Simulation summary

amorphous In-Ga-Zn oxide (In:Ga:Zn = 1:3:2), O atom (bonded to 2 Ga and 1 Zn; 3.10 Å from the defect) at an O vacancy (charge +2; the missing O was bonded to 1 In, 1 Ga and 2 Zn; nearest metals In at 2.4 Å, Zn at 2.5 Å, Zn at 2.8 Å, Ga at 3.0 Å and Ga at 3.3 Å) by LAK on r²SCAN geometries (remark: such values missed their lab check; a learned potential made the glass) -> C_Q (e²qQ/h) of ¹⁷O 4.71 MHz
amorphous indium gallium zinc oxide with an atomic ratio of In:Ga:Zn = 2:1:1, O atom (of a hydroxyl; neighbours In at 2.18 Å (which has 5 O), In at 2.28 Å (6 O), In at 2.38 Å (5 O); H at 0.977 Å; 0.98 Å from the defect) at interstitial H (charge +1; as a hydroxyl; nearest metals In at 2.6 Å, Ga at 2.6 Å, In at 2.7 Å, Ga at 2.8 Å and In at 2.8 Å) by HSE06 on r²SCAN geometries (remark: such values missed their lab check; a learned potential made the glass) -> C_Q (e²qQ/h) of ¹⁷O -5.73 MHz, electric-field-gradient (EFG) asymmetry η 0.50
amorphous-phase In<sub>2</sub>O<sub>3</sub>, O atom (bonded to 3 In at 2.09 to 2.13 Å), non-defective cell, melt-quench realization 2 by r²SCAN with semicore states (remark: such values missed their lab check; a learned potential made the glass) -> C_Q (e²qQ/h) of ¹⁷O 4.63 MHz
low-density amorphous InGaZnO<sub>4</sub> (5.53 g/cm³), O atom (bonded to 1 In and 2 Ga at 1.83 to 2.30 Å), non-defective cell, melt-quench realization 6 by HSE06 on r²SCAN geometries (remark: such values missed their lab check; a learned potential made the glass) -> C_Q (e²qQ/h) of ¹⁷O -4.74 MHz
amorphous indium gallium zinc oxide with an atomic ratio of In:Ga:Zn = 10:1:1, O atom (bonded to 3 In at 2.04 to 2.16 Å), non-defective cell, melt-quench realization 3 by r²SCAN (remark: such values missed their lab check; a learned potential made the glass) -> C_Q (e²qQ/h) of ¹⁷O 4.52 MHz, electric-field-gradient (EFG) asymmetry η 0.45
amorphous indium gallium zinc oxide with an atomic ratio of In:Ga:Zn = 1:3:6, O atom (bonded to 1 Ga and 3 Zn; 3.47 Å from the defect) at an O vacancy holding one H (charge +1; as H on metal; the missing O was bonded to 1 In, 1 Ga and 2 Zn; nearest metals Ga at 1.9 Å, Zn at 2.0 Å, Zn at 2.4 Å, In at 2.8 Å and Zn at 3.6 Å) by r²SCAN (remark: such values missed their lab check; a learned potential made the glass) -> C_Q (e²qQ/h) of ¹⁷O 3.24 MHz, electric-field-gradient (EFG) asymmetry η 0.81
amorphous In-Zn mixed oxide with a molar In-to-Zn ratio of 2:1, O atom (bonded to 3 In and 1 Zn at 2.06 to 2.35 Å), non-defective cell, melt-quench realization 2 by LAK on r²SCAN geometries (remark: such values missed their lab check; a learned potential made the glass) -> C_Q (e²qQ/h) of ¹⁷O 3.93 MHz
amorphous-phase Ga<sub>2</sub>O<sub>3</sub>, O atom (bonded to 2 Ga; to 3 Ga without the defect; 2.88 Å from the defect) at an O vacancy holding one H (charge -1; as H on metal; the missing O was bonded to 3 Ga; nearest metals Ga at 1.6 Å, Ga at 1.9 Å, Ga at 2.4 Å, Ga at 3.2 Å and Ga at 3.5 Å) by LAK on r²SCAN geometries (remark: such values missed their lab check; a learned potential made the glass; metals trap two of the electrons, and in HSE06 such forms are almost never as stable as charge +1) -> C_Q (e²qQ/h) of ¹⁷O 5.38 MHz
amorphous Ga-Zn mixed oxide with a molar Ga-to-Zn ratio of 2:1, O atom (bonded to 2 Ga and 1 Zn at 1.84 to 1.90 Å), non-defective cell, melt-quench realization 2 by r²SCAN (remark: such values missed their lab check; a learned potential made the glass) -> C_Q (e²qQ/h) of ¹⁷O 5.31 MHz, electric-field-gradient (EFG) asymmetry η 0.56
amorphous In-Ga mixed oxide with a molar In-to-Ga ratio of 1:1, O atom (neighbours In at 2.17 Å (which has 5 O), In at 2.18 Å (4 O), In at 2.25 Å (6 O), In at 2.51 Å (6 O); 2.57 Å from the defect) at an O vacancy holding one H (charge +1; as H on metal; the missing O was bonded to 3 In; nearest metals In at 2.0 Å, In at 2.1 Å, In at 2.5 Å, Ga at 3.2 Å and In at 3.5 Å) by LAK on r²SCAN geometries (remark: such values missed their lab check; a learned potential made the glass) -> C_Q (e²qQ/h) of ¹⁷O 2.83 MHz, electric-field-gradient (EFG) asymmetry η 0.74
amorphous In-Zn oxide (In:Zn = 1:1), O atom (bonded to 3 In and 1 Zn; 3.88 Å from the defect) at interstitial H (charge +1; as a hydroxyl; nearest metals Zn at 2.3 Å, Zn at 2.5 Å, In at 2.6 Å, Zn at 2.9 Å and In at 2.9 Å) by HSE06 on r²SCAN geometries (remark: such values missed their lab check; a learned potential made the glass) -> C_Q (e²qQ/h) of ¹⁷O -2.62 MHz
amorphous Ga-Zn oxide (Ga:Zn = 1:2), O atom (bonded to 3 Ga; 3.90 Å from the defect) at an O vacancy holding two H (charge +2; as one H on metal and a hydroxyl; the missing O was bonded to 1 Ga and 3 Zn; nearest metals Ga at 1.9 Å, Zn at 1.9 Å, Zn at 2.1 Å, Zn at 2.8 Å and Zn at 3.3 Å) by r²SCAN (remark: such values missed their lab check; a learned potential made the glass) -> C_Q (e²qQ/h) of ¹⁷O 4.71 MHz, electric-field-gradient (EFG) asymmetry η 0.51
amorphous indium gallium zinc oxide with an atomic ratio of In:Ga:Zn = 3:1:1, O atom (bonded to 1 In, 1 Ga and 1 Zn at 1.79 to 2.11 Å), non-defective cell, melt-quench realization 4 by r²SCAN with semicore states (remark: such values missed their lab check; a learned potential made the glass) -> C_Q (e²qQ/h) of ¹⁷O 5.61 MHz
amorphous In-Ga mixed oxide with a molar In-to-Ga ratio of 3:1, O atom (bonded to 2 In and 1 Ga; 3.46 Å from the defect) at an O vacancy (charge 0; the missing O was bonded to 1 In and 2 Ga; nearest metals Ga at 1.6 Å, Ga at 1.9 Å, In at 2.0 Å, Ga at 3.2 Å and In at 3.2 Å) by r²SCAN (remark: such values missed their lab check; a learned potential made the glass) -> C_Q (e²qQ/h) of ¹⁷O 4.83 MHz, electric-field-gradient (EFG) asymmetry η 0.41
amorphous indium gallium zinc oxide with an atomic ratio of In:Ga:Zn = 1:4:1, O atom (bonded to 1 In and 2 Ga at 1.87 to 2.08 Å), non-defective cell, melt-quench realization 2 by HSE06 on r²SCAN geometries (remark: such values missed their lab check; a learned potential made the glass) -> C_Q (e²qQ/h) of ¹⁷O 5.78 MHz
amorphous indium gallium zinc oxide with an atomic ratio of In:Ga:Zn = 1:1:2, O atom (bonded to 1 Ga and 3 Zn; 3.93 Å from the defect) at an O vacancy (charge 0; the missing O was bonded to 2 In and 2 Zn; nearest metals Zn at 1.7 Å, In at 2.2 Å, In at 2.6 Å, Zn at 3.0 Å and Ga at 3.1 Å) by LAK on r²SCAN geometries (remark: such values missed their lab check; a learned potential made the glass) -> C_Q (e²qQ/h) of ¹⁷O -1.79 MHz
amorphous indium gallium zinc oxide with an atomic ratio of In:Ga:Zn = 1:2:1, O atom (bonded to 3 In; 3.07 Å from the defect) at an O vacancy holding one H (charge +1; as H on metal; the missing O was bonded to 1 In and 2 Ga; nearest metals Ga at 1.9 Å, In at 2.0 Å, Ga at 2.9 Å, In at 3.1 Å and Zn at 3.3 Å) by LAK on r²SCAN geometries (remark: such values missed their lab check; a learned potential made the glass; includes a lasting rearrangement of the glass) -> C_Q (e²qQ/h) of ¹⁷O 5.39 MHz
amorphous indium gallium zinc oxide with an atomic ratio of In:Ga:Zn = 2:3:1, O atom (bonded to 2 In, 1 Ga and 1 Zn; 3.47 Å from the defect) at interstitial H (charge +1; as a hydroxyl; nearest metals In at 2.7 Å, In at 2.8 Å, In at 2.9 Å, In at 2.9 Å and In at 3.0 Å) by r²SCAN (remark: such values missed their lab check; a learned potential made the glass) -> C_Q (e²qQ/h) of ¹⁷O -1.41 MHz, electric-field-gradient (EFG) asymmetry η 0.61
amorphous indium gallium zinc oxide with an atomic ratio of In:Ga:Zn = 2:1:2, O atom (bonded to 3 In and 1 Zn; 2.91 Å from the defect) at an O vacancy holding one H (charge +1; as H on metal; the missing O was bonded to 1 In and 2 Ga; nearest metals Ga at 2.1 Å, Ga at 2.4 Å, In at 2.7 Å, Zn at 3.2 Å and Zn at 3.2 Å) by HSE06 on r²SCAN geometries (remark: such values missed their lab check; a learned potential made the glass) -> C_Q (e²qQ/h) of ¹⁷O 2.31 MHz
amorphous Ga-Zn oxide (Ga:Zn = 1:1), O atom (bonded to 1 Ga and 3 Zn; 3.00 Å from the defect) at an O vacancy holding one H (charge -1; as H on metal; the missing O was bonded to 2 Ga and 2 Zn; nearest metals Ga at 1.3 Å, Zn at 1.8 Å, Zn at 2.1 Å, Zn at 3.2 Å and Zn at 3.4 Å) by r²SCAN (remark: such values missed their lab check; a learned potential made the glass; metals trap two of the electrons, and in HSE06 such forms are almost never as stable as charge +1) -> C_Q (e²qQ/h) of ¹⁷O 3.73 MHz, electric-field-gradient (EFG) asymmetry η 0.62
amorphous In-Zn mixed oxide with a molar In-to-Zn ratio of 5:1, O atom (bonded to 4 In; 2.91 Å from the defect) at an O vacancy holding one H (charge -1; as H on metal; the missing O was bonded to 3 In; nearest metals In at 1.9 Å, In at 2.0 Å, In at 2.4 Å, In at 2.7 Å and Zn at 4.0 Å) by HSE06 on r²SCAN geometries (remark: such values missed their lab check; a learned potential made the glass; the structure isn't a minimum in HSE06; it may ionize in a larger cell; metals trap two of the electrons, and in HSE06 such forms are almost never as stable as charge +1; the sign means little, as η is near 1) -> C_Q (e²qQ/h) of ¹⁷O -1.34 MHz
amorphous indium gallium zinc oxide with an atomic ratio of In:Ga:Zn = 2:2:1, O atom (bonded to 2 In and 1 Ga; 2.63 Å from the defect) at interstitial H (charge -1; as H on metal; nearest metals Zn at 1.6 Å, In at 1.9 Å, In at 3.0 Å, Zn at 3.3 Å and Zn at 3.3 Å) by HSE06 on r²SCAN geometries (remark: such values missed their lab check; a learned potential made the glass; usually not the lowest form at this charge; includes a lasting rearrangement of the glass) -> C_Q (e²qQ/h) of ¹⁷O 4.36 MHz
amorphous indium gallium zinc oxide with an atomic ratio of In:Ga:Zn = 3:1:2, O atom (bonded to 1 In and 3 Zn at 1.89 to 2.30 Å), non-defective cell, melt-quench realization 2 by LAK on r²SCAN geometries (remark: such values missed their lab check; a learned potential made the glass) -> C_Q (e²qQ/h) of ¹⁷O 1.91 MHz
amorphous indium gallium zinc oxide with an atomic ratio of In:Ga:Zn = 4:2:3, O atom (bonded to 1 In, 1 Ga and 2 Zn; 3.82 Å from the defect) at interstitial H (charge +1; as a hydroxyl; nearest metals Zn at 2.4 Å, Zn at 2.5 Å, Zn at 2.6 Å, In at 2.8 Å and In at 3.6 Å) by r²SCAN (remark: such values missed their lab check; a learned potential made the glass; includes a lasting rearrangement of the glass) -> C_Q (e²qQ/h) of ¹⁷O -1.32 MHz, electric-field-gradient (EFG) asymmetry η 0.87